Task: estimate the transition-state theory with Eckart tunneling on PBE0-D3(BJ)//ωB97X-D3(BJ) result for the homogeneous gas-phase protolytic reaction between InCl3 and HCOOH producing In(HCOO)Cl2 and HCl (remark: the same calculation in ωB97M-V missed its lab check on rates; overstated, as the saddle lies below the reactants).
Answer: log₁₀ of the second-order rate constant (cm³ molecule⁻¹ s⁻¹) in the infinite-pressure limit at 100 °C -14.0, log₁₀ of the second-order rate constant (cm³ molecule⁻¹ s⁻¹) in the infinite-pressure limit at 200 °C -14.0, log₁₀ of the second-order rate constant (cm³ molecule⁻¹ s⁻¹) in the infinite-pressure limit at 300 °C -13.9 and log₁₀ of the second-order rate constant (cm³ molecule⁻¹ s⁻¹) in the infinite-pressure limit at 400 °C -13.9

Q: What does transition-state theory with Eckart tunneling on ωB97M-V//ωB97X-D3(BJ) give for the homogeneous gas-phase protolytic reaction between In(CH3)3 and CH3OH producing In(CH3O)(CH3)2 and CH4 (remark: this method missed its lab check on rates)?
A: The log₁₀ of the second-order rate constant (cm³ molecule⁻¹ s⁻¹) in the infinite-pressure limit at 100 °C is -19.0, the log₁₀ of the second-order rate constant (cm³ molecule⁻¹ s⁻¹) in the infinite-pressure limit at 200 °C is -18.1, the log₁₀ of the second-order rate constant (cm³ molecule⁻¹ s⁻¹) in the infinite-pressure limit at 300 °C is -17.5 and the log₁₀ of the second-order rate constant (cm³ molecule⁻¹ s⁻¹) in the infinite-pressure limit at 400 °C is -16.9.